Calculated properties

Q: What does DFT-r2SCAN give for P replacing O (next to 2 Ca and 3 Ti) in CaTi2O4 in No. 63 (site fraction 1/24)?
A: The a-axis lattice constant is 3.102 Å, the lattice parameter b is 9.765 Å, the lattice parameter c is 10.20 Å, the mean distance between the dopant and its 5 nearest neighbours is 2.392 Å and the per-atom volume change ΔV/V0 is 3.326 %.

Q: What does DFT-r2SCAN give for S replacing Br (site 1 of 2) in Sc4BBr3Cl2 in No. 2 (site fraction 1/9)?
A: The a-axis lattice constant is 3.642 Å, the lattice parameter b is 7.398 Å, the lattice parameter c is 8.612 Å, the mean distance between the dopant and its 4 nearest neighbours is 2.677 Å and the per-atom volume change ΔV/V0 is -2.271 %.

Task: estimate the DFT-PBEsol result for WIr2Pd in No. 187 (+0.75% biaxial strain in the (0001) plane).
Answer: a-axis lattice constant 2.775 Å and lattice parameter c 8.850 Å

Q: What does DFT-r2SCAN give for RhNi3Al4 in P4/mmm?
A: The a-axis lattice constant is 5.779 Å and the lattice parameter c is 2.914 Å.

Q: What does DFT-PBEsol give for Ge substituting for Ga (next to 4 Bi and 4 Ga) in Ga3Bi in P4mm (1 in 24)?
A: The a-axis lattice constant is 4.017 Å, the lattice parameter c is 5.430 Å, the mean distance between the dopant and its 8 nearest neighbours is 2.943 Å and the per-atom volume change ΔV/V0 is 0.246 %.

Task: estimate the DFT-r2SCAN result for Ir substituting for Ge (site 2 of 2) in 4H-Ge in P63/mmc (1 in 32).
Answer: a-axis lattice constant 4.008 Å, lattice parameter c 13.09 Å, mean distance between the dopant and its 4 nearest neighbours 2.379 Å and per-atom volume change ΔV/V0 -0.146 %

Q: What does DFT-r2SCAN give for Pb replacing Tl in LaPdTl in No. 157 (site fraction 1/9)?
A: The a-axis lattice constant is 7.959 Å, the lattice parameter c is 4.047 Å, the mean distance between the dopant and its 12 nearest neighbours is 3.294 Å and the per-atom volume change ΔV/V0 is 0.200 %.

Task: estimate the DFT-r2SCAN result for Cu replacing Co in CoAlSi in No. 11 (site fraction 1/12).
Answer: a-axis lattice constant 4.569 Å, lattice parameter b 3.836 Å, lattice parameter c 4.851 Å, mean distance between the dopant and its 10 nearest neighbours 2.475 Å and per-atom volume change ΔV/V0 0.384 %

Task: estimate the DFT-r2SCAN result for BaPtBiO6 in No. 149.
Answer: a-axis lattice constant 5.446 Å and lattice parameter c 5.763 Å

Task: estimate the r2SCAN+D3(BJ) result for Al2Se5 in No. 12.
Answer: a-axis lattice constant 12.76 Å, lattice parameter b 3.774 Å and lattice parameter c 9.010 Å

Task: estimate the DFT-r2SCAN result for Cd5HgTe6 in No. 146.
Answer: a-axis lattice constant 8.024 Å and lattice parameter c 22.80 Å

Q: What does DFT-PBEsol give for Mo replacing U in USbTe in No. 129 (site fraction 1/8)?
A: The a-axis lattice constant is 4.216 Å, the lattice parameter c is 8.814 Å, the mean distance between the dopant and its 9 nearest neighbours is 3.059 Å and the per-atom volume change ΔV/V0 is -1.590 %.

Q: What does DFT-r2SCAN give for Co replacing Ge in Y5Ge3 in No. 193 (x_Co = 8.33%)?
A: The a-axis lattice constant is 8.457 Å, the lattice parameter c is 6.449 Å, the mean distance between the dopant and its 11 nearest neighbours is 3.158 Å and the per-atom volume change ΔV/V0 is -0.521 %.

Q: What does DFT-r2SCAN give for La6Rh2CoPt in No. 146?
A: The a-axis lattice constant is 7.165 Å and the lattice parameter c is 19.75 Å.

Task: estimate the DFT-r2SCAN result for Ca8PdAu5 in No. 82.
Answer: a-axis lattice constant 9.019 Å and lattice parameter c 9.066 Å

Q: What does DFT-r2SCAN give for NbVAl2 in P4/mmm?
A: The a-axis lattice constant is 3.866 Å and the lattice parameter c is 4.120 Å.